{"formula": "wurtzite AlN", "sg": "P63mc", "case": "Pd on Al's site, charge -1, spin 1, about Cs symmetry, nucleus: N with 3 Al at 1.84 to 1.85 Å and 1 Pd at 2.13 Å, 2.13 Å from the atom with the most spin, mean of 2 alike", "xc": "r²SCAN on HSE06 geometries", "¹⁴N nuclear quadrupole coupling constant [MHz]": 1.95, "spin density integrated over the atom's Voronoi cell [electrons]": 0.219}
{"formula": "reaction Rh(acac)(cod)* → Rh(acac)* + cod* on Rh(211)", "case": "acac: acetylacetonate, cod: 1,5-cyclooctadiene", "xc": "rev-vdW-DF2", "remark": "this method puts whole depositions too far uphill", "reaction energy E_rxn, non-interacting separate adsorbates [eV]": -0.59}
{"formula": "the gas-phase ion-pair formation e⁻ + LaCl2(OSiMe3) → LaCl2⁺ + OSiMe3⁻ + e⁻", "xc": "ωB97M-V//ωB97X-D3(BJ)", "remark": "not checked against measurements", "thermodynamic threshold (T = 0 K) [eV]": 8.78}
{"formula": "hydroxylated w-ZnO(0001) with a bridging OH coverage of 5.6 nm⁻²", "case": "surface O atom (bonded to 2 H and Zn; donating an H bond to O; 0.7 Å above the adsorbate-free surface's top heavy atom) beside reacted SiH3(NiPr2) (split into C6H16NSi (on O) and H (on Zn)), θ = 0.92 nm⁻²", "xc": "PBEsol ΔSCF on r²SCAN+rVV10 geometries", "remark": "its lab check passed, but had no case like this; the slab has an unscreened polarization field; the slab's own field lowers the top's lines by roughly 0.2 eV against the substrate's; other products may be lower", "O 1s core-level binding energy (CLBE, from the surface's pre-adsorption vacuum level, aligned to one measured peak) [eV]": 536.09, "binding energy offset of the oxygen 1s photoemission peak from the substrate's own peak [eV]": 2.57}
{"formula": "isolated slab with 6 metal-atom layers built from bulk P21/c Hf₀.₅Zr₀.₅O₂ in the (1̄11) orientation", "case": "cations ordered in alternating Hf and Zr planes, 2 H₂O per surface, in-plane cell area 44 Å²", "xc": "r²SCAN+rVV10", "remark": "not checked against measurements; sensitive to the arrangement of H", "out-of-plane distance between metal-ion layers 1 and 2, numbered from the termination with the higher vacuum level [angstrom]": 3.153, "out-of-plane distance between metal-ion layers 2 and 3, numbered from the termination with the higher vacuum level [angstrom]": 3.158, "out-of-plane distance between metal-ion layers 3 and 4, numbered from the termination with the higher vacuum level [angstrom]": 3.156, "out-of-plane distance between metal-ion layers 4 and 5, numbered from the termination with the higher vacuum level [angstrom]": 3.157, "out-of-plane distance between metal-ion layers 5 and 6, numbered from the termination with the higher vacuum level [angstrom]": 3.152}
{"formula": "β-Ga2O3", "sg": "C2/m", "case": "vacancy of Ga, charge +1, spin 1, on the Ga site with 4 O at a mean 1.84 Å, about C1 symmetry, nucleus: O with 1 O at 1.31 Å and 1 Ga at 2.17 Å, 6.62 Å from the atom with the most spin", "xc": "r²SCAN on HSE06 geometries", "remark": "a lower, rearranged state exists; the state is in doubt", "nuclear quadrupole coupling constant of ¹⁷O [MHz]": 15.5, "spin density integrated over the atom's Voronoi cell [electrons]": 0.561}
{"formula": "SiO₂/4H-SiC(11̄00) interface", "case": "Si atom (bonded to 4 O at 1.61 to 1.66 Å; 3.1 Å from the defect's centre; 2.0 Å into the amorphous SiO2 from the interface) at a Si dangling bond (backed by three C) (charge -1; 0.2 Å into the 4H-SiC from the interface) in a stack", "xc": "HSE06 ΔSCF", "remark": "atoms' shifts narrowly missed their lab check; one small model of the interface; the frozen core made Si's shifts 12% too large in test molecules; includes this model's interface dipole", "Si 2p BE shift (reference: mean peak position inside defect-free 4H-SiC) [eV]": 1.18}
{"formula": "reaction [Ag(NO₃)(H₂O)₃] ⇌ [Ag(NO₃)(OH)]⁻ + 2 H₂O + H⁺ in aqueous solution", "case": "ligand, in any protonation state: nitrate", "xc": "LC-ωPBE-D3(BJ)/SMD//B3LYP-D4 with no outer waters and a literature proton hydration energy", "remark": "the same calculation in ωB97M-V/SMD missed its lab check; the method's mean absolute error on like measurements is 4.1 log units", "pK_a at 25 °C": 10.7}
{"formula": "DB_Si (Ge2O back-bond configuration) near the Si₀.₇₅Ge₀.₂₅(001)/SiO₂/HfO₂ interface (Si₀.₇₅Ge₀.₂₅ at the in-plane lattice constant of Si)", "case": "0.4 Å into the Si0.75Ge0.25 from interface 4, the lower (001) face of Si0.75Ge0.25 against SiO2, total charge 0, reaction: Si-F → bare Si + F in a nearby bond", "xc": "RPBE", "remark": "one path at one site in one model; the bonds that change differ from those named; not checked against measurements", "barrier for the forward reaction [eV]": 2.35, "activation energy for the reverse reaction, E_a,r [eV]": 0.39, "E_FS − E_IS [eV]": 1.96}
{"formula": "an adlayer of atomic N on Ir(100)", "case": "1.19 nm² cell", "xc": "rev-vdW-DF2", "remark": "lies above a mixture of thinner and denser layers in rev-vdW-DF2", "work function Φ at 3.4 nm⁻² [eV]": 5.78, "average QTAIM (Bader) charge per adsorbate at 3.4 nm⁻² [e]": -0.81}
{"formula": "Ga7AlAs8", "sg": "F-43m", "case": "Nb on Ga's site, an ordered alloy, on the 4a site with 4 As neighbours at a mean 2.46 Å", "xc": "r2SCAN", "remark": "the spin is unsure", "number of unpaired electrons (q = +2)": 0.0, "number of unpaired electrons (q = +1)": 1, "number of unpaired electrons (q = 0)": 2, "μ_Nb in the PAW sphere at defect charge state q = +1 [Bohr magnetons]": 0.73, "μ_Nb in the PAW sphere at defect charge state q = 0 [Bohr magnetons]": 1.31}
{"formula": "alpha-cristobalite SiO₂ (101) surface carrying 4.9 × 10¹⁴ single silanols/cm²", "case": "band of the symmetric Si-C stretch of CH3 bonded to Si (mixed with the symmetric Si-O stretch of O bonded to two Si; one mode per cell) at the reacting site before the step O-SiMe3* + ZrCl4 → O-ZrCl3* + SiMe3Cl (earlier: SiMe3(NMe2) binds at O-H and loses NMe2 as HNMe2), lateral cell size 1.6 nm²", "xc": "r²SCAN+rVV10", "remark": "such values missed their lab check in r2SCAN+rVV10; less sure, as it couples to atoms that were held", "harmonic frequency [cm^-1]": 600, "ω_harm (D in place of H) [cm^-1]": 545}
{"formula": "amorphous ternary oxide containing indium and zinc in a mole ratio of 1 to 5", "case": "Zn atom (bonded to 4 O at 1.96 to 2.04 Å) (the higher in coupling of 2 such), defect-free, melt-quenched sample 6", "xc": "r2SCAN", "remark": "such values missed their lab check; a learned potential made the glass", "⁶⁷Zn C_Q [MHz]": 30.5, "asymmetry parameter of the nuclear quadrupole interaction": 0.41}
{"formula": "CuAl2", "sg": "I4/mcm", "case": "Re on Cu's site", "xc": "r2SCAN", "q_Bader(Re) [e]": -4.57, "magnetic moment on the Re atom [Bohr magnetons]": 0, "relaxation volume [Å^3]": 7.3, "shortest rhenium-copper distance [angstrom]": 2.51, "shortest rhenium-aluminum distance [angstrom]": 2.56}
{"formula": "Al(N(CH3)2)(hfac) adsorbed on Al/Cu-terminated η2-CuAl(001) (axes b < c < a)", "case": "hfac: hexafluoroacetylacetonate", "xc": "rev-vdW-DF2", "r(C–N) within the adsorbate [angstrom]": 1.49, "longest Al–O bond in the adsorbed species [angstrom]": 1.88, "longest O–C bond in the adsorbed species [angstrom]": 1.47, "d_max(C-C) within the adsorbate [angstrom]": 1.52, "longest C–F bond in the adsorbed species [angstrom]": 1.37}
{"formula": "*Al(CH₂CHCH₂)(CH₃)₂ → *Al(CH₃)₂ + *CH₂CHCH₂ on the Al-terminated (101̄1) facet of Ni₂Al₃", "xc": "RPBE//rev-vdW-DF2", "activation barrier relative to the adsorbed reactant [eV]": 0.07, "transition-state energy relative to the gas-phase reactant [eV]": -1.02}